PBEsol+DMFT predicts that Ga substituting for Co (next to 9 Co and 3 Pd) in MnFe2Co4Pd2 in P3m1 (25% Ga) has a largest lasting moment of a d shell in the paramagnet of 2.888 μB and a largest instantaneous moment of a d shell of 3.227 μB.
PBEsol+DMFT predicts that a neutral Pt-site vacancy (site 3 of 5) in tetragonal Ti3CrPt12 in No. 123 (periodic cell with 32 atoms) has a largest lasting moment of a d shell in the paramagnet of 4.114 μB and a largest instantaneous moment of a d shell of 4.234 μB.
PBEsol+DMFT predicts that Zn-site B (4-fold site) in tetragonal Zn2TiO4 in No. 95 (sublattice concentration 1/8) has a largest lasting moment of a d shell in the paramagnet of 0.117 μB and a largest instantaneous moment of a d shell of 1.171 μB.
PBEsol+DMFT predicts that orthorhombic MoW2O8 in No. 38 has a largest lasting moment of a d shell in the paramagnet of 0.189 μB and a largest instantaneous moment of a d shell of 1.594 μB.